Formula	Symmetry	Case	Method	Remark	Highest Γ-point phonon frequency [cm-1]
Zn₆S₃Se₂Te	R3m, No. 160	-	Stillinger-Weber (force field)	without LO-TO splitting	448
Al₄SiC₄	P6₃mc, No. 186	-0.75% biaxial strain in the (0001) plane	PET-OMAD-S (machine-learned potential)	without LO-TO splitting	862
RuO₄	I4̄2m, No. 121	at 1.5 GPa	DFT-LDA	without LO-TO splitting	969
ZrNbZn	I4mm, No. 107	-	PET-MAD-S 1.6 (machine-learned potential)	without LO-TO splitting	204
K₂MgH₃F	Immm, No. 71	-	PET-MAD-S 1.6+D3(BJ) (machine-learned potential)	without LO-TO splitting	1245
Sn₂Sc₂Te₅	P3̄m1, No. 164	-	rVV10	without LO-TO splitting	215
SnI₂	P3m1, No. 156	+2.25% shear strain between [0001] and [1-100]	r2SCAN+rVV10	without LO-TO splitting	152
InGa₂SbAs₄	Pmm2, No. 25	-	r2SCAN meta-GGA	without LO-TO splitting	245
SrCaCd2	Amm2	-	PET-OMat-S (machine-learned potential)	without LO-TO splitting	133
NiAs-type ScTe	-	-2% biaxial strain in the (11-20) plane	HSE06 hybrid DFT	without LO-TO splitting	231
MgLa2	Cmcm	+1% biaxial strain in the (001) plane	DFT (PBEsol)	without LO-TO splitting	192
BaZrTe₃	Cmmm, No. 65	-	r2SCAN meta-GGA	without LO-TO splitting	191
NbFe₂In	Fm3̄m, No. 225	+2% biaxial strain in the (110) plane	DFT (PBEsol)	without LO-TO splitting	253
AgCuMnSiTe₄	I4̄, No. 82	-	DFT (PBEsol)	without LO-TO splitting	329
CaSnP₂	I4̄2d, No. 122	-	HSE06 hybrid DFT	without LO-TO splitting	360
MnGa₄	Pnnm, No. 58	-	SevenNet-0 (machine-learned potential)	not the ground state; without LO-TO splitting	228
Tl₂HSBr	P4mm, No. 99	on the lattice of Tl2HSI	r2SCAN meta-GGA	without LO-TO splitting	2653
ZrFeRhGa	F4̄3m, No. 216	-0.75% biaxial strain in the (001) plane	HSE06 hybrid DFT	without LO-TO splitting	257
Ba₃B₂Hf₃O₁₂	P6̄2m, No. 189	-	r2SCAN+D3(BJ)-ATM	without LO-TO splitting	1344
MgZr₄Ag	P4/mmm, No. 123	-	DFT (PBEsol)	without LO-TO splitting	217
L12 Pt₃Pb	Pm3̄m, No. 221	-	HISS+SOC	without LO-TO splitting	161
Cs₂SrCaBr₆	Fm3̄m, No. 225	-	BEEF-vdW	without LO-TO splitting	182
L21 Fe₂MnGa	Fm3̄m, No. 225	-	HSE06 hybrid DFT	not the ground state; doubtful; without LO-TO splitting	189
MgCd3O4	Pmmm	-	r2SCAN meta-GGA	without LO-TO splitting	501
MgHfF₆	C2/m, No. 12	-	DFT (PBEsol)	without LO-TO splitting	655
CsAgF5	C2/m	on the lattice of FrAgF5	r2SCAN meta-GGA	without LO-TO splitting	601
Au₂ZnSnTe₄	I4̄, No. 82	-	PET-OMAD-S (machine-learned potential)	without LO-TO splitting	173
Sc₄O₂SbTe	P6̄m2, No. 187	-	DFT (PBEsol)	without LO-TO splitting	377
Cd5SeTe4	R3m	-2% biaxial strain in the (0001) plane	Stillinger-Weber (force field)	without LO-TO splitting	241
PdNi₂Ga	P4/mmm, No. 123	-	MACE-MPA-0 (machine-learned potential)	without LO-TO splitting	232
Hf₂TiS₆	P3̄m1, No. 164	-2% biaxial strain in the (0001) plane	r2SCAN+D3(BJ)	without LO-TO splitting	376
Mg₂PdAg	P4/mmm, No. 123	-	MACE-MPA-0 (machine-learned potential)	without LO-TO splitting	248